| Formula | Case | Functional | Remark | Transition level above valence band of monoclinic HfO2 (+1/0) [eV] |
|---|---|---|---|---|
| oxygen vacancy with an added hydrogen atom near the interface of monoclinic HfO2(001) deposited on amorphous SiO2 | 0.8 Å into the monoclinic HfO2 from interface 2 | HISS | one site in one model; the same calculation in HSE06 missed its lab check | 5.57 |